DFT results

We ran DFT-PBEsol on Ag6CaSr2 [P6/mmm] and found that its formation energy is -0.23 eV atom⁻¹. We ran AM05 on Pb2RuCaO6 [P21/c] (remark: doubtful: it includes the strain energy of another functional's geometry) and found that its formation energy is -1.47 eV atom⁻¹. When W2NbCN2 [Amm2] is calculated with PET-OMAD-S (machine-learned potential), the formation energy is -0.69 eV atom⁻¹. We ran DFT-r2SCAN on In2AlPdRhPtZr3 [Pm] and found that its formation energy is -0.88 eV atom⁻¹. We ran PET-OMat-S (machine-learned potential) on ZrTiFe2 [P4/mmm] and found that its formation energy is -0.28 eV atom⁻¹. When AlGaMgS3Se [Cm] is calculated with rSCAN (remark: doubtful: it includes the strain energy of another functional's geometry), the formation energy is -1.18 eV atom⁻¹. We ran r²SCAN+D3(BJ) on Ir2RhTe6 [C2/m] and found that its formation energy is -0.40 eV atom⁻¹. We ran DFT-HSE06 on CuMg3O4 [Pm-3m] (remark: doubtful: it includes the strain energy of another functional's geometry) and found that its formation energy is -2.22 eV atom⁻¹. When Sc4GeO8 [C2/m] is calculated with DFT-r2SCAN, the formation energy is -3.29 eV atom⁻¹. When Hg2CdSe3 [Cc] is calculated with mBEEF (remark: doubtful: it includes the strain energy of another functional's geometry), the formation energy is -0.36 eV atom⁻¹. We ran DFT-r2SCAN on CoFeBa6C8 [P-1] (remark: doubtful: it includes the strain energy of another functional's geometry) and found that its formation energy is -0.08 eV atom⁻¹. We ran SevenNet-0+D3(BJ) (machine-learned potential) on a two-dimensional (2D) nanosheet of In2TeSe [P-3m1] (1 monolayer) and found that its formation energy is -0.29 eV atom⁻¹. We ran DFT-HSE06 on Pt2ZrHfLa2 [Ibam] (remark: doubtful: it includes the strain energy of another functional's geometry) and found that its formation energy is -0.95 eV atom⁻¹. We ran MACE-MPA-0 (machine-learned potential) on GaCuY2 [P4/mmm] and found that its formation energy is -0.44 eV atom⁻¹. When SnFe3 [Fm-3m] is calculated with DFT-PBEsol, the formation energy is 0.04 eV atom⁻¹. We ran DFT-PBEsol on Ag6SiSO8 [I41/amd] and found that its formation energy is -0.97 eV atom⁻¹.